| crystal | space group | method | remark | ω$_{max}$(Γ) [cm⁻¹] |
|---|---|---|---|---|
| monoclinic Nb$_{5}$Zr | C2/m | DFT (r2SCAN) | without LO-TO splitting | 202 |
| rhombohedral AlPtSr$_{2}$ | R3m | optB88-vdW | without LO-TO splitting | 296 |